Formula, Space group, System, Theory, Remark, Result
a-HfO₂ (6.7 OH/nm²), -, "recoil ejection of Hf(OH) from the surface, 14.71 eV kick of the Hf(OH) group as a whole away from the surface along its normal, attached through 6 Hf-O bonds, Hf 2.22 Å below the topmost atom, 1.19 nm² cell at 0 K, one trajectory, fragment = kicked atoms with any co-departing ligands, minus dropped ones", r2SCAN molecular dynamics, "may be off, as the trajectory didn't conserve energy well; a learned potential made the glass", "F_max, restoring force on the departing fragment 6.88 eV/Å; upward displacement of the departing fragment at the peak retarding force 2.63 Å"
wurtzite GaN, -, "fluorine on the nitrogen site paired with iron on the gallium site, charge-state-specific ground-state geometry", DD-r2SCAN, not checked against measurements, "minimum eigenvalue of the elastic dipole tensor P(q = +1), electron chemical potential at the VBM (positive for a defect that expands the host) 6.9 eV; middle principal elastic dipole moment at charge +1, Fermi level at VBM (sign convention: positive expands the crystal) 10.7 eV; largest elastic dipole eigenvalue at charge +1, Fermi energy at the valence-band maximum (positive if the lattice expands) 11.9 eV"
the reaction Pt(CH3)2(CO)2* + O* → Pt(CH3)2(CO)* + CO2* on Pt(111), -, -, rev-vdW-DF2, -, "dTS(Pt-C), breaking bond 2.88 Å; TS C···O distance (bond formation) 2.01 Å; imaginary frequency of the transition state (magnitude, rigid slab) 257 cm⁻¹; net Bader charge on the adsorbate in the activated complex -0.53 e; zero-point energy correction to the forward activation energy -0.04 eV"
"(2×1) Ge(100) with H on every dimer atom, one each", -, "etch step I(g) → I (on its neighbour Ge), with the surface's Ge-Ge (the named bond) parted, and Ge-H formed (the first reaction of I• near the Ge-Ge dimer bond of (*Ge)2(*GeH)GeI), surface area of 1.28 nm² per cell", r2SCAN+rVV10, this method missed its lab check on barriers; a barrierless path may exist; another bond may react more easily; semilocal DFT tends to lower or remove radicals' barriers; without the halogen atom's spin-orbit coupling, TS energy relative to separated reactants -0.73 eV
amorphous indium zinc oxide with an atomic In:Zn ratio of 1:1, -, "O atom (bonded to 2 In and 2 Zn; 3.16 Å from the defect) at interstitial H (charge -1; as a hydroxyl; nearest metals In at 2.2 Å, Zn at 2.3 Å, Zn at 2.3 Å, Zn at 2.5 Å and Zn at 2.8 Å)", r²SCAN, "such values missed their lab check; a learned potential made the glass; it may ionize in a larger cell; metals trap two of the electrons, and in HSE06 such forms are almost never as stable as charge +1", C_Q(¹⁷O) -2.25 MHz; η (EFG) 0.32
polar orthorhombic (Pca21) Hf0.5Zr0.5O2 with Sc on 12.5% of the cation sites and compensating vacancies on 3.12% of the O sites, -, "(001) film at +2% biaxial strain, one quasi-random Hf14Zr14Sc4O62 cell, uniform polarization reversal with oxygen crossing the cation planes, through Pbcm", HSE06 on r2SCAN+rVV10 geometries, -, calculated electronic band gap (at the transition state) 4.72 eV
reaction Al(CH3CH(CH2)CH3)(dmap)* → Al(dmap)* + CH3CH(CH2)CH3* on Al/Cu-terminated η2-CuAl(001) (axes b < c < a), -, dmap: 1-dimethylamino-2-propoxide, rev-vdW-DF2, this method missed its lab check, "forward barrier Ea,fwd, referenced to the adsorbed reactant 0.88 eV"
amorphous In-Ga-Zn oxide (In:Ga:Zn = 3:2:1), -, "O atom (neighbours Ga at 1.83 Å (which has 4 O), Zn at 2.12 Å (5 O), In at 2.19 Å (5 O), Zn at 2.21 Å (5 O)), defect-free, quenched sample 8, 1 eV broadening, energy scale calibrated to ZnO's measured peak", r2SCAN with half a core hole, such values missed their lab check; a learned potential made the glass, X-ray absorption onset E_onset at the O K edge (0.25 Mb criterion) 532.32 eV; absorption-weighted mean photon energy ⟨E⟩ at the O K edge from 528 to 548 eV 538.75 eV; O K-edge NEXAFS peak position (1st of 2) 534.6 eV; photon energy of O K-edge absorption peak 2 of 2 542.5 eV
amorphous gallium zinc oxide with an atomic Ga:Zn ratio of 1:5, -, "Ga atom (with a share of the trapped electrons; neighbours O at 1.93, 1.96 and 2.03 Å; nearest metal Zn at 2.43 Å; 2.77 Å from the defect) at interstitial H (charge -1; as a hydroxyl; nearest metals Zn at 2.4 Å, Zn at 2.6 Å, Zn at 2.7 Å, Zn at 2.7 Å and Zn at 2.7 Å)", HSE06 on r2SCAN geometries, "such values missed their lab check; a learned potential made the glass; metals trap two of the electrons, and in HSE06 such forms are almost never as stable as charge +1; includes a lasting rearrangement of the glass", nuclear quadrupole coupling constant C_Q of ⁷¹Ga -29.8 MHz; η (EFG) 0.66
W diffusion in bulk Mo, -, -, RPBE, the same calculation in r2SCAN missed its lab check, energy of substitutional W above the most favourable W configuration there 0.00 eV; substitutional tungsten–molybdenum vacancy pair energy relative to the most stable tungsten state there 2.76 eV
low-cristobalite SiO₂(101) with 4.9 single silanol groups per square nanometre, -, "reaction O-GeH3* + O3 → O-GeH2(OOOH)* (oxidant's insertion; following O-H* + Ge2H6 → O-GeH3* + GeH4; the grafted Ge is bonded to one O of the surface; GeH3 = germyl), A = 1.63 nm² per surface cell", RPBE//r2SCAN+rVV10, not checked against measurements, "E_ads before reaction (negative = bound) 0.05 eV; reaction energy with the separated reactants as the zero of energy, to the product -2.23 eV; reaction energy ΔE, separated reactants → product, at the most favorable site found -2.45 eV"
"m-ZrO₂(1̄11) (hydroxylated, 4.5 bridging OH per nm²)", -, "ordered monolayer of the silanetriol C18H40O3Si (O-H* + R-Si(OH)3 → O-Si(OH)2R* + H2O, R = octadecyl), molecular coverage 4.51 nm⁻², 2 per periodic cell", r2SCAN+rVV10 on rev-vdW-DF2 geometries, this kind of calculation missed its lab check; such changes were mostly too negative; the silanes aren't cross-linked; includes a rearrangement of the surface, "work function shift relative to the uncoated surface, from the vacuum potential step in the absence of band bending 0.84 eV"
gaseous BiPh, -, name: phenylbismuth, G0W0@ωB97X-D3(BJ)//ωB97X-D3(BJ), not checked against measurements, "ionization energy of occupied level 7, counted from the highest, degenerate levels grouped 12.2 eV; ionization energy of occupied level 8, counted from the highest, degenerate levels grouped 12.6 eV; ionization energy of occupied level 9, counted from the highest, degenerate levels grouped 12.9 eV; ionization energy of occupied level 10, counted from the highest, degenerate levels grouped 13.4 eV; ionization energy of occupied level 11, counted from the highest, degenerate levels grouped 14.5 eV; ionization energy of occupied level 12, counted from the highest, degenerate levels grouped 14.9 eV"
MoS₂, "P6₃/mmc, hexagonal", "polytype 2H, tensile axis [101̄0], other σij = 0", r2SCAN+rVV10, -, shortest interatomic distance d(Mo–S) at the highest stress for pairs that were neighbours before straining 2.39 Å; maximum Mo–S bond length at peak stress (bonds as defined in the unstrained crystal) 2.75 Å
tetragonal GeO₂, -, "arsenic on the germanium site, charge 0, spin 1/2, about D2h symmetry, nucleus: O with 3 Ge at 1.88 to 1.89 Å, 4.35 Å from the atom with the most spin, mean of 2 alike", r2SCAN on HSE06 geometries, this charge is never the stable one, ¹⁷O quadrupole coupling constant 7.80 MHz; ∫(ρ↑ − ρ↓) dV over the atom's Voronoi cell 0.012 electrons
amorphous In-Ga-Zn oxide (In:Ga:Zn = 2:1:1), -, O atom (of those within 4 Å) whose 1s level changes most at an O vacancy (charge 0), LAK with a full core hole on r2SCAN geometries, such values missed their lab check; a learned potential made the glass; some sites may ionize in a larger cell; some sites include a lasting rearrangement of the glass, "arithmetic mean of the oxygen K-edge onsets of 33 sites (defined at 0.25 Mb, 1 eV spectral broadening, energy axis calibrated with the measured ZnO peak) 531.36 eV; 33-site minimum of the O K-shell photoabsorption threshold Eth (0.25 Mb crossing, 1 eV smearing, calibrated to the experimental ZnO peak position) 530.45 eV; maximum O K-edge absorption onset over 33 sites (cross-section threshold 0.25 Mb, 1 eV broadening, calibrated to the measured ZnO peak) 532.21 eV; standard deviation (1σ) of the O K-edge absorption onset over 33 sites 0.39 eV; ⟨E_onset⟩ of O K-edge XAS over the 4 sites bound to 2 In and 1 Ga (σ = 0.25 Mb, 1 eV smearing, energy scale set by the measured ZnO peak) 531.71 eV; O K-edge XAS onset energy averaged over the 6 sites coordinated by 2 In, 1 Ga and 1 Zn (at a cross section of 0.25 Mb, broadened by 1 eV, aligned to the experimental ZnO peak) 531.65 eV"
N2H4 adsorbed on a free monolayer of WS2, -, "coverage 0.72 per nm², intact", HSE06-D3//r2SCAN+rVV10, not checked against measurements, "E_slab+ads − E_slab − E_ads,free -0.32 eV"
HfZrO₄, "Pc, monoclinic", "aluminum on the hafnium site paired with aluminum on the zirconium site, polar orthorhombic phase, Hf and Zr in alternate (001) planes, charge -1, spin 1/2, about C1 symmetry, nucleus: O with 1 Al at 1.95 Å, 1 Hf at 2.04 Å and 1 Zr at 2.17 Å, 2.46 Å from the atom with the most spin", HSE06, this charge is never the stable one, ¹⁷O HFC principal value Aii (lowest in magnitude) -2.60 MHz; intermediate-magnitude principal value of the ¹⁷O hyperfine tensor -2.98 MHz; oxygen-17 hyperfine interaction tensor eigenvalue farthest from zero -52.7 MHz; core-polarization contribution to the ¹⁷O isotropic hyperfine coupling constant 13.9 MHz
β-Si3N4(0001) with 6.0 NH2 and 6.0 NH per nm², -, "reaction N-H* + SnMe(NMe2)3 → N-SnMe(NMe2)2* + HNMe2 (first ligand exchange), 1.50 nm² cell", r2SCAN+rVV10, -, Sn–N interatomic distance for the new bond in the product structure 2.01 Å
intermediate of the gas-phase ligand exchange Cu(acac)2 + SiCl4 → Cu(acac)Cl + SiCl3OC(CH3)(CHC(CH3)(O)), -, "doublet, with both the old and the new bonds; acac: acetylacetonate", ωB97M-V//ωB97X-D3(BJ), not checked against measurements, 298 K enthalpy referenced to the isolated reactants 21.2 kJ/mol
theta-Al₂O₃, -, "hafnium on the aluminum site paired with an aluminum-site vacancy, charge +1, spin 3/2, on the Al site with 4 O at a mean 1.77 Å and the Al site with 4 O at a mean 1.77 Å, about Cs symmetry, nucleus: Hf with 6 O at 1.98 to 2.16 Å, part of the defect, 3.41 Å from the atom with the most spin", PBEsol on HSE06 geometries, the ground state is unsure, ∫(ρ↑ − ρ↓) dV over the atom's Voronoi cell -0.006 electrons
monoclinic Ga₂O₃, -, "beryllium on the gallium site paired with sulfur on the oxygen site, charge -1, Ga position with CN 4 and d(Ga–O) = 1.84–1.87 Å, plus O position with CN 3 and d(O–Ga) = 1.84–1.94 Å", r²SCAN, such values missed their lab check, "O 1s binding-energy shift from the defect-free crystal in the initial-state approximation (average of 3 atoms 2.1 Å from the defect center) -0.85 eV; O 1s binding-energy shift from the defect-free crystal in the initial-state approximation (average of 2 atoms 3.0 Å from the defect center) -0.46 eV; O 1s initial-state CLS (binding-energy scale, perfect-crystal reference) of one atom at a distance of 3.8 Å from the defect centre -0.35 eV; O 1s binding-energy shift from the defect-free crystal in the initial-state approximation (average of 2 atoms 3.9 Å from the defect center) -0.41 eV"
intermediate in the formation of SiH(NH₂)₃ and HCl from SiHCl(NH₂)₂ and NH₃ by vapor-phase protonolysis, -, "singlet PES, new Si–N bond alongside the initial H–N bond, without any other reacting bonds", r2SCAN-D4//ωB97X-D3(BJ), not checked against measurements, 298 K enthalpy referenced to the isolated reactants 9.1 kJ/mol
near-interface C_Si defect in SiO₂/4H-SiC(112̄0), -, "0.9 Å into the 4H-SiC from interface 1, at a site bonded to 3 C + 1 O, Fermi level at the VBM of 4H-SiC, against graphite and Si", HISS, one site in one model; not checked against measurements, ΔHf (q = +2) 4.76 eV; ΔHf (q = +1) 4.47 eV; ΔHf (q = 0) 4.54 eV; ΔHf (q = -1) 8.02 eV; ΔHf (q = -2) 11.95 eV